InₓAl₁₋ₓP (x = 0.6875)/ZnSe heterojunction, strained to Ge (110) / HSE06 + SOC / ΔEv (In₀.₆₈₇₅Al₀.₃₁₂₅P relative to ZnSe) 0.445 eV / calculated bandgap of In₀.₆₈₇₅Al₀.₃₁₂₅P 2.00 eV / calculated bandgap of ZnSe 2.32 eV
β-tridymite SiO₂ / DFT-r2SCAN / epitaxial strain on 4H-SiC(0001) at the optimal symmetry-conserving lattice match 1.8 % / minimum matching area on 4H-SiC(0001) within 2% lattice mismatch 25 Å² / lattice mismatch strain on 4H-SiC(0001) (best simple match that preserves symmetry) 1.8 % / ε_misfit on 4H-SiC(0001) (best simple lattice match) 1.8 %
WSi₂ (101) grown on rhombohedral Al₂O₃ (0001) / r2SCAN+rVV10 / minimum distance across the interface d_min 1.80 Å / interfacial dipole shift 1.26 eV
SnS₂ (0001)/Sr₂NI (101̄1) / r2SCAN+rVV10 with HSE06 band edges / ΔEv (SnS₂ relative to Sr₂NI) -1.38 eV / ΔEc (SnS₂ relative to Sr₂NI) -1.90 eV
Fm-3m SrF2(110) on P41212 SiO2(100), fit 2 / r2SCAN+rVV10 / minimum distance across the interface d_min 1.61 Å
Ni₉AlGe₂ [P4/mmm] / DFT-r2SCAN / formation energy per atom -0.30 eV per atom
Nb₆AuIn [P4/mmm] / DFT-r2SCAN / formation energy per atom -0.09 eV per atom
MgF₂ (100)/Ba₃W₂O₉ (112̄3), fit 2 / r2SCAN+rVV10 with HSE06 band edges / ΔEv (MgF₂ relative to Ba₃W₂O₉) -3.06 eV / ΔEc (MgF₂ relative to Ba₃W₂O₉) 1.65 eV
MgO (100)/RbHoSe₂ (0001) / r2SCAN+rVV10 with HSE06 band edges (remark: 4f levels left out) / ΔEv (MgO relative to RbHoSe₂) -4.33 eV / ΔEc (MgO relative to RbHoSe₂) -0.200 eV
Cu2Mg3S4 [R-3m], partner: Ag(001), face: (0 0 1) / a learned potential, on a structure that it relaxed and DFT didn't / adhesion work with the silver (001) surface predicted by a machine-learned interatomic potential on its own optimized geometry, without DFT optimization 1.21 J/m² / wetting ratio with Ag(001) from a machine-learned potential (structure relaxed with that potential, not with DFT) 0.46 / interface energy with Ag(001) from a machine-learned potential (structure relaxed with that potential, not DFT) 0.87 J/m²
P41212 SiO2(001) on I23 Bi12SiO20(100), fit 2 / r2SCAN+rVV10 with HSE06 band edges / ΔEv (SiO₂ relative to Bi₁₂SiO₂₀) -2.12 eV / ΔEc (SiO₂ relative to Bi₁₂SiO₂₀) 2.07 eV
NbW₉ [Cmmm] / DFT-r2SCAN / modulus of rigidity (G) 147 GPa / modulus of elasticity 380 GPa
In₀.₂₅Ga₀.₇₅As₀.₇₅Sb₀.₂₅/AlAs₁₋ₓSbₓ (x = 0.4375) heterojunction, strained to InP (001) / HSE06 + SOC / ΔEc (AlAs₀.₅₆₂₅Sb₀.₄₃₇₅ relative to In₀.₂₅Ga₀.₇₅As₀.₇₅Sb₀.₂₅) 0.617 eV / ΔEv (In₀.₂₅Ga₀.₇₅As₀.₇₅Sb₀.₂₅ relative to AlAs₀.₅₆₂₅Sb₀.₄₃₇₅) 0.401 eV / calculated bandgap of In₀.₂₅Ga₀.₇₅As₀.₇₅Sb₀.₂₅ 0.534 eV / calculated bandgap of AlAs₀.₅₆₂₅Sb₀.₄₃₇₅ 1.55 eV
P-62m TaN(10-11) on Pnma CaZrO3(100) / r2SCAN+rVV10 (remark: this method failed a lab check: work of separation) / interface separation energy 2.21 J/m²
Pnma PdSi(101) on Fm-3m NaBr(100), fit 2 / r2SCAN+rVV10 (remark: this method failed a lab check: work of separation) / interface separation energy 0.480 J/m²
TaW₃ [Fm3̄m], partner: Zn(0001) / a learned potential, on a structure that it relaxed and DFT didn't / adhesion work with the zinc (0001) surface predicted by a machine-learned interatomic potential on its own optimized geometry, without DFT optimization 3.70 J/m² / wetting ratio with Zn(0001) from a machine-learned potential (structure relaxed with that potential, not with DFT) 3.07
La₂O₂S (0001)/Sc₂O₂S (0001), fit 2 / r2SCAN+rVV10 with HSE06 band edges / ΔEv (La₂O₂S relative to Sc₂O₂S) -0.670 eV / ΔEc (La₂O₂S relative to Sc₂O₂S) 0.169 eV
MgO (100) covered by Ta₂GaC (0001) / r2SCAN+rVV10 with HSE06 band edges (remark: this method failed a lab check: a barrier's change between two metals on one substrate) / n-type Schottky barrier 3.04 eV / p-type Schottky barrier 3.66 eV
AgAu₈In₂ [Immm] / DFT-r2SCAN / modulus of rigidity (G) 16 GPa / modulus of elasticity 46 GPa
BeTe (110) covered by CoGe₂ (110) / r2SCAN+rVV10 with HSE06 band edges (remark: this method failed a lab check: a barrier's change between two metals on one substrate) / n-type Schottky barrier 1.68 eV / p-type Schottky barrier 0.706 eV
NaCl (100) covered by NiSb (101̄0) / r2SCAN+rVV10 with HSE06 band edges (remark: this method failed a lab check: a barrier's change between two metals on one substrate) / n-type Schottky barrier 3.77 eV / p-type Schottky barrier 2.92 eV
β-Al0.25Ga1.75O3/β-AlGaO3 on β-Al0.25Ga1.75O3(001) / a dielectric-dependent hybrid + SOC (remark: this method failed a lab check: barrier for holes) / ΔEv (β-Al₀.₂₅Ga₁.₇₅O₃ relative to β-AlGaO₃) 0.0850 eV
InₓAl₁₋ₓAs (x = 0.75)/In₀.₆₂₅Al₀.₃₇₅As₀.₈₁₂₅Sb₀.₁₈₇₅ heterojunction, strained to In₀.₈₇₅Al₀.₁₂₅As (001) / HSE06 + SOC / ΔEc (In₀.₆₂₅Al₀.₃₇₅As₀.₈₁₂₅Sb₀.₁₈₇₅ relative to In₀.₇₅Al₀.₂₅As) 0.186 eV / ΔEv (In₀.₇₅Al₀.₂₅As relative to In₀.₆₂₅Al₀.₃₇₅As₀.₈₁₂₅Sb₀.₁₈₇₅) -0.118 eV / calculated bandgap of In₀.₇₅Al₀.₂₅As 0.766 eV / calculated bandgap of In₀.₆₂₅Al₀.₃₇₅As₀.₈₁₂₅Sb₀.₁₈₇₅ 0.835 eV
HgCdO₂ (111̄) covered by Ni₃S₂ (011̄2) / r2SCAN+rVV10 with HSE06 band edges (remark: this method failed a lab check: a barrier's change between two metals on one substrate) / n-type Schottky barrier -0.189 eV / p-type Schottky barrier 2.04 eV